Computed values

1. monoclinic Ag4K2S3 [C2/m], Sr atom occupying an Ag lattice site, site 4i at 0.48 0 0.87: r2SCAN with HSE06 band edges ε(1+/0) − E_v 0.86 eV, E_c − ε(1+/0) 0.02 eV
2. trigonal GeI2 [P-3m1]: r2SCAN+rVV10 energy of exfoliation 13.5 meV/Å², E_exf 70 meV atom⁻¹, ionisation energy I of the free-standing layer 6.01 eV